{"compound": "Cu2HgSnS2Se2", "space_group": "C2", "system": "P substituting for S, 1 in 8", "method": "PET-OMat-S+D3(BJ) (machine-learned potential)", "energy of substitution [eV]": 0.98}
{"compound": "AlB2-type ScB2", "space_group": "P6/mmm", "system": "Cl substituting for B, 1 in 16", "method": "WC", "remark": "doubtful: it includes the strain energy of another functional's geometry", "energy of substitution [eV]": 2.76}